formula  case  method  remark  ground-state Bader charge of Al [e]  final-state Bader charge of Al, including the core-hole charge [e]
bare (0001) surface of α-Al2O3  surface Al atom (bonded to 3 O, and to O of the adsorbate; 0.3 Å above the adsorbate-free surface's top heavy atom) beside intact adsorbed MoOCl4, coverage 0.73 per nm²  r²SCAN on r²SCAN+rVV10 geometries  partly dissociated, with a bond stretched by over 18%; a bond of the surface opens  2.48  2.97